Simulation summary

According to r2SCAN, NaCuO in I4/mmm, tetragonal has a lattice thermal conductivity in its best direction at 300 K by the Boltzmann equation in r2SCAN of 5.21 W/(m K).